Simulation summary

When Mg+Hf co-substituted AlN in the zinc blende structure (cation site fractions: Mg 12.5%, Hf 12.5%) (zero stress, one Al₃₆Mg₆Hf₆N₄₈ special quasirandom structure (SQS)) is calculated with HSE06 on r²SCAN+rVV10 geometries (remark: not checked against measurements), the ΔE vs. wurtzite (B4) is 120.9 meV per formula unit.

We ran LDA on layered hexagonal (held flat) AlN with C on 4.17% of the anion sites and O on 4.17% of the anion sites (Al₄₈C₂N₄₄O₂ periodic cell, no epitaxial constraint, relaxed lattice) (remark: not checked against measurements) and found that its ΔE vs. wurtzite (B4) is 168.4 meV per formula unit.

We ran LDA on zinc blende AlN with Sb on 4.17% of the cation sites (stress-free, one quasi-random Al46Sb2N48 cell) (remark: not checked against measurements) and found that its ΔE vs. wurtzite (B4) is 48.7 meV per formula unit.

We ran r²SCAN+rVV10 on planar-constrained hexagonal h-AlN with 8.33% of the cations replaced by Sr and 8.33% by Ti (zero stress, one Al₄₀Sr₄Ti₄N₄₈ special quasirandom structure (SQS)) (remark: not checked against measurements) and found that its ΔE vs. wurtzite (B4) is 263.2 meV per formula unit.

We ran LDA on NaCl-type GaN with 12.5% Li and 25% Zr substitution on the cation sublattice (zero stress, one Ga₃₀Zr₁₂Li₆N₄₈ special quasirandom structure (SQS)) (remark: the same calculation in r2SCAN+rVV10 missed its lab check) and found that its ΔE vs. wurtzite (B4) is 246.1 meV per formula unit.

When layered hexagonal AlN doped with 8.33 cat% Fe, held flat (zero stress, one Al₄₄Fe₄N₄₈ special quasirandom structure (SQS)) is calculated with r2SCAN (remark: not checked against measurements), the ΔE vs. wurtzite (B4) is 218.2 meV per formula unit.

We ran r2SCAN on NaCl-type AlN with 8.33% Li and 8.33% P substitution on the cation sublattice (zero stress, one Al₄₀Li₄P₄N₄₈ special quasirandom structure (SQS)) (remark: the same calculation in r2SCAN+rVV10 missed its lab check) and found that its ΔE vs. wurtzite (B4) is 263.1 meV per formula unit.

We ran PBEsol on planar-constrained hexagonal h-AlN with 4.17% of the cations replaced by B and 4.17% by Gd (zero stress, one Al₄₄B₂Gd₂N₄₈ special quasirandom structure (SQS)) (remark: not checked against measurements) and found that its ΔE vs. wurtzite (B4) is 236.2 meV per formula unit.